Calculated properties

## Si_Al substitution at the (101)[010] STGB in θ-CuAl$_{2}$, areal solute density 4.34 atoms/nm²
PBEsol + Landauer transport results
remark: the same calculation in r2SCAN missed its lab check on pure metals' clean boundaries; a lower structure of the clean boundary exists; may not be converged
specific resistance added to the clean boundary's: 0.107 fΩ m²
specific resistance: 0.745 fΩ m²
mean electron reflection probability: 43.0 %
Landauer conductance per area: 0.5772 ×10¹⁵ S/m²

## Ni on the Si site at the (110) twin boundary in MnP-type NiSi, areal solute density 2.94 atoms/nm²
PBEsol + Landauer transport results
remark: the same calculation in r2SCAN missed its lab check on pure metals' clean boundaries; may not be converged
specific resistance added to the clean boundary's: 0.37 fΩ m²
specific resistance: 1.51 fΩ m²
mean electron reflection probability: 48.3 %
Landauer conductance per area: 0.3188 ×10¹⁵ S/m²

## hcp Ru (10-11)[1-210] symmetrical tilt grain boundary containing O, interstitial, 7.6 solute atoms/nm²
LAK + Landauer transport results
remark: the same calculation in r2SCAN missed its lab check on pure metals' clean boundaries; may not be converged
specific resistance added to the clean boundary's: 0.302 fΩ m²
specific resistance: 0.590 fΩ m²
mean electron reflection probability: 49.0 %
Landauer conductance per area: 0.8297 ×10¹⁵ S/m²

## B at the Σ5 (310)[001] symmetric tilt grain boundary in bcc Mo, interstitial, 6.37 solute atoms per nm²
LAK + Landauer transport results
remark: the same calculation in r2SCAN missed its lab check on pure metals' clean boundaries; the solute changed the boundary's structure
specific resistance added to the clean boundary's: 0.92 fΩ m²
specific resistance: 1.62 fΩ m²
mean electron reflection probability: 65.8 %
Landauer conductance per area: 0.4053 ×10¹⁵ S/m²

## Ru at the Σ5 [001] symmetric tilt grain boundary with (210) boundary plane in fcc Ir, substituted for Ir, areal solute concentration 3.03 atoms/nm²
PBEsol + Landauer transport results
remark: the same calculation in r2SCAN missed its lab check on pure metals' clean boundaries; the solute hardly binds there; the solute's site lies off the boundary plane; may not be converged
specific resistance added to the clean boundary's: 0.063 fΩ m²
specific resistance: 0.511 fΩ m²
mean electron reflection probability: 51.3 %
Landauer conductance per area: 1.004 ×10¹⁵ S/m²

## RuAl (CsCl structure) Σ3 (111)[1-10] STGB containing Mn substituted for Ru, areal solute density 1.62 atoms/nm²
r2SCAN + Landauer transport results
remark: this method missed its lab check on pure metals' clean boundaries; what a magnetic solute adds depends strongly on the functional; may not be converged
specific resistance added to the clean boundary's: 0.010 fΩ m²
specific resistance: 1.52 fΩ m²
mean electron reflection probability: 67.8 %
Landauer conductance per area: 0.4467 ×10¹⁵ S/m²

## L12 Al$_{3}$Sc Σ5 (210)[001] STGB containing S substituted for Al, areal solute density 2.68 atoms/nm²
r2SCAN + Landauer transport results
remark: this method missed its lab check on pure metals' clean boundaries; the solute changed the boundary's structure; may not be converged
specific resistance added to the clean boundary's: 0.52 fΩ m²
specific resistance: 2.06 fΩ m²
mean electron reflection probability: 54.3 %
Landauer conductance per area: 0.2635 ×10¹⁵ S/m²

## Al substituted for Ti at the (011) twin boundary in TiSi$_{2}$ (C54 structure), 0.88 solutes/nm², a < b < c setting
PBEsol + Landauer transport results
remark: the same calculation in r2SCAN missed its lab check on pure metals' clean boundaries; may not be converged
specific resistance added to the clean boundary's: 0.259 fΩ m²
specific resistance: 1.04 fΩ m²
mean electron reflection probability: 38.9 %
Landauer conductance per area: 0.3734 ×10¹⁵ S/m²

## C at the Σ5 [001] symmetric tilt grain boundary with (310) boundary plane in fcc Cu, interstitial, 1.24 solute atoms/nm²
r2SCAN + Landauer transport results
remark: this method missed its lab check on pure metals' clean boundaries
specific resistance added to the clean boundary's: 0.148 fΩ m²
specific resistance: 0.301 fΩ m²
mean electron reflection probability: 25.7 %
Landauer conductance per area: 0.8516 ×10¹⁵ S/m²

## Cl substituting for Si at the Σ3 (112)[1-10] symmetric tilt grain boundary in fluorite CoSi2, areal solute density 2.89 atoms/nm²
LAK + Landauer transport results
remark: the same calculation in r2SCAN missed its lab check on pure metals' clean boundaries; the solute changed the boundary's structure; may not be converged
specific resistance added to the clean boundary's: 0.030 fΩ m²
specific resistance: 1.84 fΩ m²
mean electron reflection probability: 59.7 %
Landauer conductance per area: 0.3253 ×10¹⁵ S/m²

## nickel replacing aluminum at an asymmetric Σ27 (1 -4 1)/(-11 -4 5) grain boundary with 35.4° misorientation in CsCl-structured NiAl, lowest-energy of the configurations sampled, 3.83 antisite atoms nm⁻²
r2SCAN + Landauer transport results
remark: this method missed its lab check on pure metals' clean boundaries; includes any change in the boundary's own structure
specific resistance added to the clean boundary's: 0.143 fΩ m²

## Al-substituted (Ir site) asymmetric 52.2° Σ75 (3 -4 0)/(2 -11 10) boundary in IrAl (CsCl type), lowest-energy of the configurations sampled, 1.49 antisite atoms nm⁻²
PBEsol+SOC + Landauer transport results
remark: the same calculation in r2SCAN missed its lab check on pure metals' clean boundaries; includes any change in the boundary's own structure; may not be converged
specific resistance added to the clean boundary's: -1 fΩ m²